a TiTaNbRh(110) slab [F-43m] (8.9 Å film) was studied in GAM, where its density of electronic states g(E) within roughly 0.2 eV on either side of the Fermi level equals 1.211 states/eV per atom.

A (110) film of Ag3CuAl2 (about 9 Å thick (on the ordered crystal's own axes), with Pt for the outermost Ag) was studied in BEEF-vdW (remark: doubtful), where its density of electronic states g(E) within roughly 0.2 eV on either side of the Fermi level equals 0.278 states/eV per atom.

a Sr4Pt2Au(10-11) slab [R-3m] (8.8 Å film) was studied in PBEsol, where its work function φ equals 2.6 eV.

Pd6Ga6AlCd2 [R-3] was studied in r2SCAN, where its ρ_calc equals 8.473 g cm⁻³, its mean NN distance equals 2.529 angstrom, its a-axis length equals 7.605 angstrom, its c lattice constant equals 15.36 angstrom, its average nearest-neighbor distance around Al (CN = 6) equals 2.548 angstrom and its average nearest-neighbor distance around Cd (CN = 6) equals 2.730 angstrom.